{"compound": "La3NiSi3", "space_group": "Imm2", "method": "r2SCAN meta-GGA", "mean Bader basin volume (La) [Å³]": 24.3, "mean Bader basin volume (Ni) [Å³]": 17.8, "mean Bader basin volume (Si) [Å³]": 24.8}
{"compound": "GaRh2", "space_group": "Pnma, #62", "method": "r2SCAN meta-GGA", "interband ε2 (0.5 eV)": 84, "interband ε2 (0.75 eV)": 66, "interband ε2 (1 eV)": 52, "interband ε2 (1.25 eV)": 44, "interband ε2 (1.5 eV)": 44, "interband ε2 (2 eV)": 32}